| Compound | Symmetry | Functional | Energy of formation [eV per atom] |
|---|---|---|---|
| TiNbS2 | P-6m2 | r²SCAN | -1.37 |
| BaPdS2 | Cmcm | r2SCAN+rVV10 | -1.44 |
| Li2CrO3 | I4/mmm | r2SCAN+U | -2.04 |
| ScPdAl5 | P4/mmm | GGA-PBEsol | -0.54 |
| SrAuSi | P63/mmc | r²SCAN | -0.70 |
| Ni6Ga7 | R-3 | r²SCAN | -0.38 |
| Sr4IrPt3P4 | R3 | r²SCAN | -1.23 |
| NaCuZnTe2 | P3m1 | r2SCAN+rVV10 | -0.52 |
| Mo3Sb | Pm-3n | GGA-PBE | 0.12 |
| BeThO3 | P21/m | r2SCAN+rVV10 | -3.52 |
| CaF2-type PtGa2 | - | r²SCAN | -0.64 |
| ordered Cd0.5Zn0.5GeO3 | R-3 | HSE | -1.56 |